Compound & Space group & Case & Method & Remark & Result \\
\hline
cubic Sr3AsBr3 & Pm-3m & - & DFT-r2SCAN & - & electron effective mass 0.41 electron masses \\
SnSi5Ge6 & Pmm2 & P substituting for Ge (site 4 of 4), 1 in 12 & DFT-PBEsol & - & lattice constant a 3.952 Å; lattice constant b 12.09 Å; lattice constant c 5.539 Å; mean distance from the doped site to its 4 nearest neighbours 2.448 Å; change in volume per atom -0.909 % \\
trigonal Ga3AsSb2 & P3m1 & Sn replacing Sb (site 1 of 2), 1 in 8 & PET-OMAD-S (machine-learned potential) & - & substitution energy 0.69 eV \\
pyrochlore lanthanum dititanate & - & Ce replacing La, 1 in 8 & DFT-r2SCAN & - & net spin moment of the cell 1 μB; largest spin moment on one atom 0.862 μB \\
Y2C2IBr & - & neutral Y vacancy (site 1 of 2) in a sheet, 24-atom cell, from the pure elements & PET-OMAD-S (machine-learned potential) & - & formation energy 4.66 eV \\
monoclinic InBiSb6Te12 & Pm & - & rev-vdW-DF2 & - & formation energy -0.15 eV per atom \\
(100) monoclinic SnGe2 surface & C2/m & 18.9 Å film, hydrogen-capped & PBE+D3(BJ) & - & electron affinity 4.28 eV \\
monoclinic Sb4Se3Te3 & C2/m & Cl replacing Se (6-fold site), 16.7% Cl & r2SCAN+rVV10 & - & lattice constant a 20.18 Å; lattice constant b 4.149 Å; lattice constant c 7.306 Å; mean distance from the doped site to its 6 nearest neighbours 3.097 Å; change in volume per atom 1.230 % \\
cubic MoAl12 & Im-3 & - & DFT-r2SCAN & - & density of states within about 0.4 eV of the Fermi level 0.312 states/eV per atom \\
trigonal W2Mo2S7Te & P3m1 & Sb replacing W (next to 6 S), 1 in 6 & DFT-PBE & doubtful & net spin moment of the cell 0.082 μB; largest spin moment on one atom 0.023 μB \\
(11-20) rhombohedral Al4P2AsSb surface & R3m & 10.1 Å film & DFT (LDA) & - & electron affinity 4.76 eV \\
K2Au3 & Immm & (100) surface, 4.8 Å film & DFT-PBEsol & - & surface energy 0.48 J/m² \\